With HSE, we obtain for W3LiO8 [P-1, no. 2] a calculated least direct gap of 0.78 eV.